transition-state theory on optB88-vdW//r2SCAN+rVV10 gives the reaction [C2H3O2]* + Ru(dmbd)(CO)3 → [C2H3O2]Ru(dmbd)(CO)2* + CO (Ru(dmbd)(CO)3 = tricarbonyl(2,3-dimethylbutadiene)ruthenium) at a full inhibitor layer of acetic acid (bound by AcOH + OH* → C2H3O2* + H2O; 3.4 per nm²), less one molecule per cell, on amorphous SiO₂ with 4.1×10¹⁴ OH/cm² (at a gas pressure of 10 Pa, in a 1.45 nm² simulation cell) (remark: not checked against measurements; an unconfirmed saddle; one patch of a glass that a learned potential made; the slab has a lower form; with estimated vibrations) a log10(net TOF / s⁻¹) at 150 °C, without competing reactions of -10.7, a log10(net TOF / s⁻¹) at 250 °C, without competing reactions of -8.7 and a log10(net TOF / s⁻¹) at 350 °C, without competing reactions of -7.4.